DFT results

a-SiO2 (4.1 OH/nm²), reaction O-H* + Mo(cht)(CO)3 → O-Mo(CO)3(cht·H)* (Mo(cht)(CO)3 = tricarbonyl(cycloheptatriene)molybdenum) at a full inhibitor layer of butylphosphonic acid (bound by BuPO3H2 + OH* → PC4H10O3* + H2O; 3.4 per nm²), 1.45 nm² supercell
functional: rev-vdW-DF2//r2SCAN+rVV10
remark: not checked against measurements; an unconfirmed saddle; one patch of a glass that a learned potential made; the slab has a lower form
transition-state energy (relative to the separated reactants): 2.32 eV
activation barrier (from the adsorbed state): 3.00 eV
shift of the transition-state energy by the inhibitor (inhibited less uninhibited surface, each at its best site): 2.27 eV